Computed values

two-component LDA predicts that tetragonal SrZn₂ (space group I4₁/amd) has a positron bulk lifetime τb of 226 ps.
r²SCAN+U gives Ca2MnTeO6 (space group Fm-3m) a formation energy of -2.29 eV per atom.
HSE predicts that monoclinic As₅Te₇I (space group Cm) has a calculated energy gap of 0.59 eV.
GGA-PBE predicts that VO₂(M1) (space group P2₁/c) has a formation energy of -2.34 eV per atom. Measurements on it find a formation enthalpy of -342 kcal/mol for V2O4 (298 K).
HSE gives tetragonal RhAsO₄ (space group I4₁md) a calculated direct band gap of 1.81 eV.
HSE gives orthorhombic KAuTe (space group Cmcm) a calculated direct band gap of 2.83 eV.
r²SCAN+rVV10 predicts that tetragonal BaCrSi₂O₆ (space group I4/mmm) has a formation energy of -2.97 eV per atom.
r²SCAN, on the structure from r²SCAN+D4, of the electrons alone predicts that triclinic Si₂IBr₄ (space group P1̄) has a r2SCAN refractive index of 1.858 and a Δn (r2SCAN) of 0.206.